Computed values

FePd6Sb (P4/mmm) by r2SCAN → elastic stiffness C11 232 GPa, elastic stiffness C12 145 GPa, elastic stiffness C13 147 GPa, elastic stiffness C33 222 GPa, elastic stiffness C44 75.9 GPa, elastic stiffness C66 70.8 GPa
MoNi6Sb (Pmm2, orthorhombic) by r2SCAN → elastic stiffness C44 75.6 GPa, elastic stiffness C55 59.3 GPa, elastic stiffness C66 53.6 GPa
CrAu5 (Cmmm) by r2SCAN → elastic stiffness C44 56.9 GPa, elastic stiffness C55 35.2 GPa, elastic stiffness C66 27.3 GPa
BaSnSr (Pnma, orthorhombic) by r2SCAN → elastic stiffness C44 7.6 GPa, elastic stiffness C55 14.1 GPa, elastic stiffness C66 17.2 GPa
Cl6Gd3N (P-1, triclinic) by r2SCAN → elastic stiffness C11 80.2 GPa, elastic stiffness C12 24.8 GPa, elastic stiffness C13 19.7 GPa, elastic stiffness C22 71.8 GPa, elastic stiffness C23 15.2 GPa, elastic stiffness C33 53.9 GPa
SmRhZn (Pnma) by r2SCAN → elastic stiffness C44 46.7 GPa, elastic stiffness C55 29.9 GPa, elastic stiffness C66 29.3 GPa
ZrAuSn2 (P4/nmm) by r2SCAN → elastic stiffness C11 153 GPa, elastic stiffness C12 82.4 GPa, elastic stiffness C13 78.3 GPa, elastic stiffness C33 141 GPa, elastic stiffness C44 47.8 GPa, elastic stiffness C66 56.9 GPa
Hf2ZrTiN4 (P2/m) by r2SCAN → elastic stiffness C46 40.4 GPa
Co2IrPd (P4/mmm, tetragonal) by r2SCAN → elastic stiffness C11 388 GPa, elastic stiffness C12 86.7 GPa, elastic stiffness C13 177 GPa, elastic stiffness C33 297 GPa, elastic stiffness C44 129 GPa, elastic stiffness C66 74.4 GPa
barite-type ClKO4 by r2SCAN → elastic stiffness C11 33.3 GPa, elastic stiffness C12 20.3 GPa, elastic stiffness C13 11.4 GPa, elastic stiffness C22 32.5 GPa, elastic stiffness C23 11.5 GPa, elastic stiffness C33 42.0 GPa
CaIn2La (Fm-3m, cubic) by r2SCAN → elastic stiffness C11 57.8 GPa, elastic stiffness C12 39.0 GPa, elastic stiffness C44 39.9 GPa
V3Sn (Cmcm) by r2SCAN → elastic stiffness C11 203 GPa, elastic stiffness C12 94.5 GPa, elastic stiffness C13 104 GPa, elastic stiffness C22 170 GPa, elastic stiffness C23 29.9 GPa, elastic stiffness C33 249 GPa
In5Rh2Zn (P42/m, tetragonal) by r2SCAN → elastic stiffness C16 3.6 GPa
C7H13CoN6 (P21/m, monoclinic) by r²SCAN+rVV10 → elastic stiffness C11 41.4 GPa, elastic stiffness C12 11.6 GPa, elastic stiffness C13 17.1 GPa, elastic stiffness C22 22.9 GPa, elastic stiffness C23 4.3 GPa, elastic stiffness C33 30.7 GPa
Fe6O7F5 (C2) by r²SCAN+U → elastic stiffness C44 53.8 GPa, elastic stiffness C55 65.7 GPa, elastic stiffness C66 48.3 GPa, elastic stiffness C15 42.9 GPa, elastic stiffness C25 41.4 GPa, elastic stiffness C35 43.4 GPa
CoH8Na5 (Cmmm, orthorhombic) by r2SCAN → elastic stiffness C11 41.4 GPa, elastic stiffness C12 13.7 GPa, elastic stiffness C13 8.7 GPa, elastic stiffness C22 50.8 GPa, elastic stiffness C23 13.5 GPa, elastic stiffness C33 57.4 GPa
CN3Ti4 (R-3m, rhombohedral) by r2SCAN → elastic stiffness C11 557 GPa, elastic stiffness C12 149 GPa, elastic stiffness C13 159 GPa, elastic stiffness C33 543 GPa, elastic stiffness C44 214 GPa, elastic stiffness C14 -15.4 GPa
Cu2La2O5 (Pbam, orthorhombic) by r2SCAN → elastic stiffness C11 174 GPa, elastic stiffness C12 114 GPa, elastic stiffness C13 98.9 GPa, elastic stiffness C22 205 GPa, elastic stiffness C23 78.7 GPa, elastic stiffness C33 269 GPa
Sc5Se8 (C2/m) by r²SCAN+rVV10 → elastic stiffness C44 26.1 GPa, elastic stiffness C55 25.2 GPa, elastic stiffness C66 23.2 GPa, elastic stiffness C15 1.6 GPa, elastic stiffness C25 -5.1 GPa, elastic stiffness C35 3.6 GPa
Ca2Au2ZnIn3 (Cm) by r2SCAN → elastic stiffness C11 108 GPa, elastic stiffness C12 42.1 GPa, elastic stiffness C13 42.8 GPa, elastic stiffness C22 118 GPa, elastic stiffness C23 57.3 GPa, elastic stiffness C33 92.4 GPa
Ti2Ni2GaSb (I-42d) by r2SCAN → elastic stiffness C11 250 GPa, elastic stiffness C12 90.7 GPa, elastic stiffness C13 89.2 GPa, elastic stiffness C33 246 GPa, elastic stiffness C44 83.8 GPa, elastic stiffness C66 84.5 GPa
BaF7Ta (P21/m, monoclinic) by r2SCAN → elastic stiffness C46 -7.9 GPa
F6PdTa (C2/m, monoclinic) by r²SCAN+rVV10 → elastic stiffness C11 24.5 GPa, elastic stiffness C12 26.7 GPa, elastic stiffness C13 17.9 GPa, elastic stiffness C22 86.3 GPa, elastic stiffness C23 37.9 GPa, elastic stiffness C33 37.0 GPa
AgGaIn4Se8 (P-42m, tetragonal) by r²SCAN+rVV10 → elastic stiffness C11 50.6 GPa, elastic stiffness C12 31.7 GPa, elastic stiffness C13 25.9 GPa, elastic stiffness C33 41.3 GPa, elastic stiffness C44 18.8 GPa, elastic stiffness C66 26.7 GPa